First-principles data

With DFT-PBEsol, we obtain for InGa2P3 [I-4m2, #119] (+0.75% (110) biaxial strain) an E_strain of 0.841 meV atom⁻¹ and an average in-plane normal stress (+ tensile, − compressive) of 0.883 GPa.
With GFN1-xTB (tight binding), we obtain for willemite-II silicon nitride [I-43d, #220] (+2% (001) biaxial strain) an E_strain of 7.739 meV atom⁻¹ and an average in-plane normal stress (+ tensile, − compressive) of 5.923 GPa.
With PET-OMAD-S (machine-learned potential), we obtain for GeSSe [Cc, #9] (-1% [001] uniaxial strain) an E_strain of 0.327 meV atom⁻¹ and a longitudinal stress in uniaxial tension (+) or compression (−) of -0.399 GPa.
Calculations on a sheet of SnGeSe2 (+2% uniaxial strain along a shortest lattice vector) with DFT (r2SCAN) (remark: doubtful: it relaxed to a cell whose proportions differ from the given one's by over 8%) yield an E_strain of 0.972 meV atom⁻¹ and a 2D uniaxial stress σ (positive in tension) of 0.319 N/m.
Calculations on Ba2SrTi3O9 [P4mm, #99] (-1.6% (001) biaxial strain) with PET-OMat-S (machine-learned potential) yield an E_strain of 4.432 meV atom⁻¹ and an average in-plane normal stress (+ tensile, − compressive) of -3.092 GPa.
With PET-MAD-S 1.6 (machine-learned potential), we obtain for Ti2VMoN4 [Cm, #8] (+3.6% (010) biaxial strain) an E_strain of 29.38 meV atom⁻¹ and an average in-plane normal stress (+ tensile, − compressive) of 13.12 GPa.
With PET-OMAD-S (machine-learned potential), we obtain for Sc2SeTe2 [P-6m2] (+2% biaxial strain in the (0001) plane, other dimensions held) an E_strain of 10.52 meV atom⁻¹ and an average in-plane normal stress (+ tensile, − compressive) of 2.727 GPa.
Calculations on CaCoSi2O6 [C2/c, #15] (+2% [010] uniaxial strain) with rigid-ion Morse (force field) yield an E_strain of 1.768 meV atom⁻¹ and a longitudinal stress in uniaxial tension (+) or compression (−) of 2.489 GPa.
Calculations on In2SbAs [P-4m2, #115] (+3% strain along [001], no Poisson relaxation) with MACE-MPA-0 (machine-learned potential) yield an E_strain of 5.225 meV atom⁻¹ and a longitudinal stress in uniaxial tension (+) or compression (−) of 1.680 GPa.
With MACE-MPA-0 (machine-learned potential), we obtain for Ru2PtNiGe4 [Pm, #6] (-2% [100] uniaxial strain) an E_strain of 2.080 meV atom⁻¹ and a longitudinal stress in uniaxial tension (+) or compression (−) of -2.113 GPa.
With PET-OMAD-S (machine-learned potential), we obtain for MgPd6Au [P4/mmm] (+3% biaxial strain in the (110) plane) an E_strain of 21.08 meV atom⁻¹ and an average in-plane normal stress (+ tensile, − compressive) of 7.329 GPa.
Calculations on rock-salt ScN [Fm-3m] (+2.25% shear strain between [001] and [110]) with PET-OMAD-S (machine-learned potential) yield an E_strain of 2.960 meV atom⁻¹ and a shear stress σ_s of 3.774 GPa.
Calculations on ZrNbF6 [Fm-3m, #225] ((001) biaxial strain, ε_∥ = +3%, ε_⊥ = 0) with PET-OMat-S (machine-learned potential) yield an E_strain of 19.66 meV atom⁻¹ and an average in-plane normal stress (+ tensile, − compressive) of 5.117 GPa.
Calculations on PtSn4 [Ccce] (+3% uniaxial strain along [001]) with DFT (r2SCAN) (remark: doubtful: the k-mesh, or the interpolation on it, may be too coarse) yield an E_strain of 7.563 meV atom⁻¹ and a longitudinal stress in uniaxial tension (+) or compression (−) of 3.385 GPa.
With DFT-PBE, we obtain for 6H-SiC [P63mc] (+1.6% biaxial strain in the (0001) plane, other dimensions held) an E_strain of 8.670 meV atom⁻¹ and an average in-plane normal stress (+ tensile, − compressive) of 8.763 GPa.
With PET-OMat-S (machine-learned potential), we obtain for CaCdF4 [R-3m, #166] (+2.25% (10-10) biaxial strain) an E_strain of 4.793 meV atom⁻¹ and an average in-plane normal stress (+ tensile, − compressive) of 2.432 GPa.
Calculations on Sn3STe2 [P-3m1] (-1% uniaxial strain along [0001]) with DFT-PBE yield an E_strain of 0.436 meV atom⁻¹ and a longitudinal stress in uniaxial tension (+) or compression (−) of -0.442 GPa.
Calculations on HfZrGe2O8 [I-4, #82] (-0.5% [110] uniaxial strain) with DFT-PBE yield an E_strain of 0.244 meV atom⁻¹ and a longitudinal stress in uniaxial tension (+) or compression (−) of -1.305 GPa.
Calculations on LiNbO3-type lithium tantalate (+0.5% (0001) biaxial strain) with DFT-PBE yield an E_strain of 0.264 meV atom⁻¹ and an average in-plane normal stress (+ tensile, − compressive) of 1.119 GPa.
Calculations on CdSnO3 [C2/m] (-2.4% biaxial strain in the (100) plane, other dimensions held) with DFT-PBEsol yield an E_strain of 11.84 meV atom⁻¹ and an average in-plane normal stress (+ tensile, − compressive) of -5.848 GPa.
With DFT-PBE, we obtain for rocksalt barium selenide (+0.75% (001) biaxial strain) an E_strain of 0.929 meV atom⁻¹ and an average in-plane normal stress (+ tensile, − compressive) of 0.647 GPa.
With rVV10, we obtain for SnTiS2Se2 [P3m1] (+1% biaxial strain in the (0001) plane) an E_strain of 1.898 meV atom⁻¹ and an average in-plane normal stress (+ tensile, − compressive) of 1.280 GPa.
With PET-MAD-S 1.6 (machine-learned potential), we obtain for VW2MoSi8 [P2/m] (+2% biaxial strain in the (010) plane, other dimensions held) an E_strain of 16.15 meV atom⁻¹ and an average in-plane normal stress (+ tensile, − compressive) of 9.408 GPa.
With DFT (r2SCAN), we obtain for CuAlTi2O6 [R3, #146] (-3% [1-100] uniaxial strain) an E_strain of 7.122 meV atom⁻¹ and a longitudinal stress in uniaxial tension (+) or compression (−) of -7.799 GPa.